Si2Se (Cmcm, orthorhombic) / B3LYP / high-frequency dielectric constant: 4.58 / lowest zone-center optical phonon frequency: 58 cm-1 / max. Gamma-point phonon frequency (incl. LO/TO splitting): 523 cm-1